DFT results

| formula | system | method | remark | minimum Mo-Mo bond length between adsorbate and surface [Å] | closest O(ads)–Mo(surf) contact [Å] | closest N(ads)–Mo(surf) contact [Å] | maximum Mo-C bond length within the adsorbate [Å] | maximum C-C bond length within the adsorbate [Å] | maximum C-O bond length within the adsorbate [Å] |
|---|---|---|---|---|---|---|---|---|---|
| MoCp(CO)2(NO) adsorbed on Mo(321) precovered with 10.8 NH per nm² | simulation cell of 1.67 nm² in the surface plane | rev-vdW-DF2 | the surface itself rearranges; an adsorbed state may be short-lived; it may split as it lands | 3.16 | 2.16 | 2.05 | 2.42 | 1.43 | 1.22 |